Computed values

Task: estimate the DFT (LDA) result for Hf2CSn (11-20) (#160) (slab thickness = 6.6 Å).
Answer: work function 3.8 eV

Q: What does DFT-PBEsol give for AuAgCu2 (Pmmm)?
A: The formation energy is 0.0 eV per atom.

Q: What does HISS give for the neutral point defect Vac_Sc (site 2 of 2) in Sc4Hf3ZrN8 (#166) (32-atom host supercell)?
A: The density of states within about 0.4 eV of the Fermi level is 0.152 states/eV per atom.

Task: estimate the WC result for TiAl2Cu2 (#166) (remark: doubtful: it includes the strain energy of another functional's geometry).
Answer: energy of mixing from TiCu4 and TiAl4 in the I4/m structure -27.40 meV/atom

Task: estimate the MS-B86bl result for the neutral point defect Li_i in Li2SrAsH (#63) (40-atom host supercell).
Answer: computed widest gap near the Fermi level 1.569 eV and computed gap between filled and empty levels 0.000 eV

Task: estimate the OFR2 result for AlTiSiN (#186).
Answer: density of states within about 0.2 eV of the Fermi level 0.590 states/eV per atom

Task: estimate the DFT-HSE06 result for the (110) surface of ZrPtPdIn (F-43m) (4.6 Å film) (remark: doubtful: it includes the strain energy of another functional's geometry).
Answer: surface energy 1.4 J/m²

Task: estimate the SOGGA result for Sc6Ga2N (111) (#225) (slab thickness = 10.0 Å) (remark: doubtful: the smearing may have much effect on the result).
Answer: work function 3.8 eV

Task: estimate the MACE-MPA-0 (machine-learned potential) result for the neutral point defect Vac_Ge in Sr4GeSeI2 (#10) (32-atom cell, chemical potentials of the pure elements).
Answer: formation energy 2.3 eV

Task: estimate the DFT-HSE06 result for the neutral point defect Vac_Sn (3-fold site) in Sn2Ge2STe3 (#160) (32-atom cell, chemical potentials of the pure elements) (remark: doubtful: it includes the strain energy of another functional's geometry).
Answer: formation energy 0.6 eV

Task: estimate the MS1 result for SrMg3La2 (P4/mmm).
Answer: density of states within about 0.2 eV of the Fermi level 0.854 states/eV per atom

Q: What does DFT-r2SCAN give for the point defect Zn_Ga (site 1 of 2) in AgCuGa2Se2Te2 (#5) (10% Zn-doped)?
A: The lattice constant a is 8.389 Å, the lattice constant b is 11.67 Å, the lattice constant c is 5.926 Å, the mean distance from the doped site to its 4 nearest neighbours is 2.536 Å and the change in volume per atom is -0.285 %.

Q: What does DFT-HSE06 give for zircon (ZrSiO4)?
A: The lattice constant a is 6.616 Å and the lattice constant c is 5.973 Å.
As measured, it has a = 6.607 Å (zircon, X-ray diffraction).

Task: estimate the DFT-HSE06 result for Ba2NiZn (11-20) (#160) (slab thickness = 4.3 Å).
Answer: work function 2.3 eV

Task: estimate the PET-OMat-S (machine-learned potential) result for BaMnIn3 (#221).
Answer: longitudinal speed of sound in a polycrystal 3.621 km/s, transverse speed of sound in a polycrystal 2.127 km/s and elastic Debye temperature 233.1 K

Task: estimate the DFT-PBEsol result for Zn substituting for Ga in Ca6MgGa (C2/m) (1 in 4).
Answer: lattice constant a 7.575 Å, lattice constant b 7.586 Å, lattice constant c 10.04 Å, mean distance from the doped site to its 8 nearest neighbours 3.263 Å and change in volume per atom 0.200 %